Computed values

* interstitial O near the Al₂O₃/Ga-terminated GaAs(001) interface, 8.1 Å into the GaAs from interface 2, the lower cation-terminated (001) face of GaAs against Al2O3, bonded to 1 As + 1 Ga at charge 0, bonded to 4 Ga at charge -2: TASK (remark: one site in one model; the same calculation in HSE06 missed its lab check) E_t − E_v (0/-2), GaAs 1.16 eV
* Ga vacancy near the HfO₂/GaAs(110) interface, 5.0 Å from interface 2 on the GaAs side, lower GaAs (110) abutting HfO₂, 4×As coordination: HISS (remark: one site in one model; a metastable level in HSE06; a broken-symmetry spin state; the same calculation in HSE06 missed its lab check) E_t − E_v (-1/-2), GaAs 0.60 eV